First-principles data

When Tl$_{6}$GeI$_{10}$ [P$\bar{3}$1c, #163] is calculated with HSE06, on r2SCAN+rVV10's cells, the volume deformation potential a$_{V}$ of the HSE06 bandgap is 3.91 eV and the HSE06 gap pressure coefficient ∂E$_{g}$/∂p is -203.6 meV per GPa.
When PbIn$_{6}$I$_{10}$ [P$\bar{3}$1c, #163] is calculated with HSE06, on r2SCAN+rVV10's cells, the volume deformation potential a$_{V}$ of the HSE06 bandgap is 4.89 eV and the HSE06 gap pressure coefficient ∂E$_{g}$/∂p is -275.6 meV per GPa.